At the SevenNet-l3i5 (machine-learned potential) level, Al2PAs [R3m] shows an elastic constant C44 of 30.83 GPa, a Voigt-Reuss-Hill Poisson ratio ν_VRH of 0.301, a Vickers hardness predicted by an empirical model of 5.380 GPa, an isotropic aggregate V_P of 6.438 km/s, a polycrystalline transverse sound velocity of 3.438 km/s and an elastic-constant Debye temperature T_D of 408.0 K.
At the PET-OMat-S (machine-learned potential) level, ordered In0.5Ga0.25Al0.25P [P3m1] shows an elastic constant C44 of 32.41 GPa.